SevenNet-l3i5 (machine-learned potential) run on ScZnInO4 [R3m, No. 160], neutral In_Sc, referenced to the elemental phases, 28 atoms per supercell, biaxial ε_∥ = +3% in (0001) finished: defect formation enthalpy ΔH_f = 4.79 eV
DFT-r2SCAN run on Ti3Mo3C2P4 [P-3m1, No. 164], neutral Ti_i, 48-atom supercell, referenced to the pure elements finished: defect formation enthalpy ΔH_f = 3.32 eV
DFT-r2SCAN run on SnSiO4 [Cmmm], neutral O vacancy (4-fold site), 24-atom cell, from the pure elements finished: defect formation enthalpy ΔH_f = 3.96 eV
PET-MAD-S 1.6 (machine-learned potential) run on Ti2CN [R-3m, No. 166], neutral V_Ti (next to 6 C), 32-atom supercell, referenced to the pure elements finished: defect formation enthalpy ΔH_f = 8.05 eV
PET-OMAD-S (machine-learned potential) run on Ta3Nb5N8 [Pm], neutral N vacancy (site 3 of 4), 32-atom cell, from the pure elements finished: defect formation enthalpy ΔH_f = 2.31 eV
PET-MAD-S 1.6 (machine-learned potential) run on SnSi5Ge6 [Pm, No. 6], neutral V_Si (site 2 of 5), 24-atom supercell, referenced to the pure elements finished: defect formation enthalpy ΔH_f = 2.71 eV
DFT-PBEsol run on GaAl2N3 [Cmc2_1, No. 36], neutral N_Ga, 24-atom supercell, referenced to the pure elements finished: defect formation enthalpy ΔH_f = 7.34 eV
PET-OMAD-S (machine-learned potential) run on PbMgSeTe [R3m, No. 160], neutral V_Se, 28-atom supercell, referenced to the pure elements finished: defect formation enthalpy ΔH_f = 2.64 eV